Simulation summary

r2SCAN meta-GGA predicts that B2 TiRu (at 4.5 gigapascals) has a N(E) within ~0.2 eV of EF of 0.237 states/eV per atom, a ⟨vF⟩ of 6.840 10⁵ m/s, an unscreened plasma energy averaged over polarisation directions of 4.800 eV and a mean ρ0 × λ over crystal directions of 16.20 10⁻¹⁶ Ω m². DFT (PBE) gives monoclinic ordered CoNiGe0.5Si1.5 (Pm) ((001) in-plane biaxial strain of -1%) a N(E) within ~0.2 eV of EF of 0.379 states/eV per atom, a strain energy of 2.450 meV/atom and a mean in-plane stress (negative in compression) of -3.056 GPa. r2SCAN meta-GGA predicts that MnP-type NiSi (Pnma) (at 8 GPa) has a N(E) within ~0.2 eV of EF of 0.239 states/eV per atom. r2SCAN meta-GGA gives hexagonal ordered Hf0.5Zr0.5 (P-6m2) a N(E) within ~0.2 eV of EF of 0.764 states/eV per atom and a ⟨vF⟩ of 3.881 10⁵ m/s.